Compound & Method & Remark & Standard deviation over sites of the filled Kohn-Sham defect level (charge -1, as a hydroxyl beside two trapped electrons) [eV] \\
\hline
interstitial H in amorphous InGaZnO4 of low density (5.53 g/cm³) & HSE06 & a learned potential made the glass; not checked against measurements; leaves out levels buried in the valence band; some of its traps are shallow in r2SCAN, and may ionise in a larger cell & 0.40 \\